Simulation summary

formula & space group & functional & result \\
\hline
orthorhombic NiV & Pmma, no. 51 & PBEsol & density of states within about 0.4 eV of the Fermi level 0.982 states/eV per atom; shear modulus (Hill average) 94.12 GPa; Young's modulus (Hill average) 248.2 GPa; energy relative to the CsCl type structure -230.4 meV/atom; Poisson's ratio (Hill average) 0.318; longitudinal speed of sound in a polycrystal 6.662 km/s \\
MgHg3SeTe3 & P3m1 & r²SCAN & elastic constant C44 10.89 GPa; Poisson's ratio (Hill average) 0.358; longitudinal speed of sound in a polycrystal 2.945 km/s; transverse speed of sound in a polycrystal 1.385 km/s; elastic Debye temperature 143.8 K \\